First-principles data

Compound; Case; Functional; Lowest Wiberg bond order from Sc to Cl; Highest Wiberg bond order from Sc to Cl; Wiberg bond order from Sc to hydroxide; Lowest Wiberg bond order from Sc to water; Highest Wiberg bond order from Sc to water
[ScCl2(OH)(H2O)3](aq); distorted octahedral coordination, spin singlet; ωB97M-V/SMD//B3LYP-D4 with no outer waters; 0.70; 0.72; 0.84; 0.27; 0.29